Compound	Space group	Case	Theory	Remark	Result
Ni8Bi8SI	P4	r2SCAN structure	r²SCAN + SOC + Boltzmann transport with a constant relaxation time	the same calculation in r2SCAN missed its lab check on Hall coefficients for a constant mean free path; a component's sign depends on the scattering that is assumed; so anisotropic that a polycrystal's value can lie far from the mean	low-field ordinary Hall constant at 295 K for a field applied along the a direction (positive if hole-like) -3.30 ×10⁻¹⁰ m³/C; low-field ordinary RH (295 K, H ∥ c) -24.0 ×10⁻¹⁰ m³/C; ordinary ⟨RH⟩ (295 K, B → 0, orientation average) -10.2 ×10⁻¹⁰ m³/C
amorphous Si2N2O with 1.7 NH2, 3.4 OH and 3.4 NH per nm²	-	reaction PH2(tBu) → C4H10P* + H* (by P-H scission, with the H going to the surface's N or O, opening one of the surface's Si-N bonds; PH2(tBu) = (tert-butyl)phosphine), 1.18 nm² cell, gas at 10 Pa	transition-state theory on ωB97M-V//r²SCAN+rVV10	r2SCAN+rVV10 missed its lab check on sticking probabilities; its edge-sharing tetrahedra may be unusually reactive; one patch of a glass that a learned potential made; the product can fall back, so it assumes a further step that takes 1 s; the slab has a lower form	log10 of the site-normalized net reaction rate in s⁻¹ at 150 °C, with competing channels neglected -17.7; log10 of the site-normalized net reaction rate in s⁻¹ at 250 °C, with competing channels neglected -14.4; log10 of the site-normalized net reaction rate in s⁻¹ at 350 °C, with competing channels neglected -12.2; log10 of the site-normalized net reaction rate in s⁻¹ at 450 °C, with competing channels neglected -11.2
gas-phase protolysis Ta((CH3)3CN)(N(CH3)2)3 + HCl → Ta((CH3)3CN)(N(CH3)2)2Cl + HN(CH3)2	-	-	collision theory for hard spheres 5 Å across	not checked against measurements; no saddle was found, and the real rate may be far lower	log10 of an upper limit on the rate constant (cm³ molecule⁻¹ s⁻¹) at 100 °C in the high-pressure limit -9.4; log10 of an upper limit on the rate constant (cm³ molecule⁻¹ s⁻¹) at 200 °C in the high-pressure limit -9.4; log10 of an upper limit on the rate constant (cm³ molecule⁻¹ s⁻¹) at 300 °C in the high-pressure limit -9.3; log10 of an upper limit on the rate constant (cm³ molecule⁻¹ s⁻¹) at 400 °C in the high-pressure limit -9.3
AlN (aluminium nitride)	-	P_{Al} defect, most stable geometry for each charge state	DD-r²SCAN	not checked against measurements	ΔV_rel (q = -2, EF = EV) 11.5 Å3; relaxation volume ΔV_rel of the -2 charge state, Fermi energy at the conduction band edge -2.5 Å3; strain derivative of the defect formation energy, dE_f/dε, for biaxial tension in the (001) plane, q = -2, EF at the VBM -318 meV/%; strain derivative of the defect formation energy for uniaxial stress along [100] (tensile strain positive), charge state -2, EF at the VBM, minimum over defect orientations -149 meV/%; maximum strain derivative of the defect formation energy over orientations, uniaxial tension along [100], charge state -2, Fermi level at the VBM -42 meV/%
an isolated pair of neutral Li and Te atoms	-	lowest electronic state found, classical scattering by the repulsive part of the potential, by centre-of-mass energy	scalar-relativistic Hartree-Fock	not checked against measurements	diffusion cross section at 100 eV 2.31 Å²; diffusion cross section at 300 eV 1.22 Å²; diffusion cross section at 1000 eV 0.504 Å²; diffusion cross section at 3000 eV 0.200 Å²
cubic boron nitride	-	Ta_{B} defect, neutral defect with 2 unpaired electrons, concentration 1 × 10²⁰ cm⁻³	r²SCAN + T-matrix and Boltzmann transport	this method missed its lab check; leaves out scattering by the defect's spin or reorientation	average phonon-defect scattering rate at 3 THz 1800 ns⁻¹; average phonon-defect scattering rate at 4 THz 38 ns⁻¹; average phonon-defect scattering rate at 6 THz 27 ns⁻¹; average phonon-defect scattering rate at 8 THz 42 ns⁻¹; average phonon-defect scattering rate at 12 THz 100 ns⁻¹; average phonon-defect scattering rate at 16 THz 130 ns⁻¹
isolated Ru adatom on clean β-Si3N4(0001)	-	-	r²SCAN+rVV10	the surface is metastable, as it has a lower form	nearest N neighbor distance at the minimum-energy binding site 2.05 angstrom; adatom height at the lowest-energy site, relative to the outermost atom of the clean surface 0.33 angstrom; net Bader charge at the lowest-energy adsorption site 0.53 e; magnitude of the Hirshfeld atomic spin population N↑ − N↓ of the adatom at the minimum-energy site 1.96 μ_B
Fe–Rb pair (neutral atoms, isolated)	-	state: lowest found, energy reference: free atoms	scalar-relativistic ωB97M-V	not checked against measurements	pair interaction energy at an interatomic distance of 0.6 Å 885.0 eV; pair interaction energy at an interatomic distance of 0.7 Å 520.6 eV; pair interaction energy at an interatomic distance of 0.8 Å 304.4 eV; pair interaction energy at an interatomic distance of 0.9 Å 180.5 eV; pair interaction energy at an interatomic distance of 1 Å 112.1 eV; pair interaction energy at an interatomic distance of 1.1 Å 70.91 eV
the intermediate in the aqueous cleavage of the Si-Si bond of Si(SiH3)(OH)2-SiH3 (a cluster model of silicon) by HF2⁻ with NH4⁺	-	3 further explicit waters, etchant at 1 mol/L, its parts already together, associative path; at this point: adduct	B3LYP-D4/C-PCM	-	distance between the central Si and the leaving Si 2.352 angstrom; new Si–F bond length 1.927 angstrom; angle of the new bond relative to the bond to the leaving group 83 deg
HMe-amd adsorbed on Al/Ni-terminated NiAl(110)	-	HMe-amd: N,N'-dimethylacetamidine	rev-vdW-DF2	this method missed its lab check	energy of adsorption (negative = exothermic) -1.34 eV; formation energy (gas-phase references: CH4, NH3, H2) 3.21 eV
Mo(N(CH3)2)4* → Mo(CH3NCH2)(N(CH3)2)3* + H* on C-precovered Mo(110) (9.1 C/nm²)	-	surface cell area 1.75 nm²	rev-vdW-DF2	this method missed its lab check on clean surfaces' barriers; the layer has a lower arrangement that the search missed; the surface itself rearranges; counts from the reactant's rearranged layer; may include a further rebuilding of the surface	saddle-point energy with respect to the gaseous reactant -3.85 eV
one Mo atom adsorbed on two Nb monolayers grown pseudomorphically on Ta(110)	-	-	r²SCAN+rVV10	the added element's arrangement is assumed	nearest Nb neighbor distance at the minimum-energy binding site 2.40 angstrom; adatom height at the lowest-energy site, relative to the outermost atom of the clean surface 1.63 angstrom; net Bader charge at the lowest-energy adsorption site -0.50 e; magnitude of the Hirshfeld atomic spin population N↑ − N↓ of the adatom at the minimum-energy site 0.00 μ_B